With DFT-PBEsol, we obtain for a (110) film of Ti5In4 (about 7 Å thick, with Al for the outermost In) a computed bandgap energy of 0.00 eV.

Calculations on a (11-20)-oriented surface of RbTlI₂ [R3m] (slab thickness = 12.3 Å) with hybrid DFT (HSE06) yield a computed bandgap energy of 3.58 eV.

Calculations on the (11-20) surface of Sc2In2S [R-3m] (8.7 Å film) with hybrid DFT (HSE06) yield a computed bandgap energy of 0.00 eV.

Calculations on a (10-10) film of Li3YAs2 (about 11 Å thick (on the ordered crystal's own axes), with In for the outermost Li) with HSEsol yield a computed bandgap energy of 0.00 eV.

Calculations on ZrTiCoNiGe2 [Pm] with HISS yield a computed bandgap energy of 0.00 eV.

Calculations on an ultrathin sheet of Nb₂CSe₂ [P-3m1] (number of layers: 2) with HSEsol yield a computed bandgap energy of 0.00 eV.

With hybrid DFT (HSE06), we obtain for LiInSe2 [R-3m] a computed bandgap energy of 1.62 eV. Experimentally, LiInSe2 (Pna21) has a band gap of 2.85 eV.

Calculations on Ca2GaSi [Amm2] with DFT-PBEsol yield a computed bandgap energy of 0.00 eV.

Calculations on Mg₅ZnGa₆ [Immm] with hybrid DFT (HSE06) yield a computed bandgap energy of 0.00 eV.

With hybrid DFT (HSE06), we obtain for LiCo₆Ge₆ [P6/mmm] a computed bandgap energy of 0.00 eV.

With hybrid DFT (HSE06), we obtain for the (100) surface of Pb3Sn2SeTe4 [I4/mmm] (8.9 Å film) a computed bandgap energy of 0.90 eV.

With r²SCAN+rVV10, we obtain for CaCoF₄ [I4₁/a] a computed bandgap energy of 2.67 eV.

Calculations on a (110)-oriented surface of GaGe₂Bi [I-42d] (slab thickness = 4.2 Å) with hybrid DFT (HSE06) yield a computed bandgap energy of 0.00 eV.

Calculations on a (110)-oriented surface of Ti₂MnIn [P4/mmm] (slab thickness = 8.5 Å) with HISS yield a computed bandgap energy of 0.00 eV.

Calculations on LaY2Sc3O9 [Cm] with WC yield a computed bandgap energy of 3.27 eV.

With hybrid DFT (HSE06), we obtain for a (100)-oriented surface of K₂AgVSe₄ [Fddd] (slab thickness = 7.3 Å) a computed bandgap energy of 0.16 eV.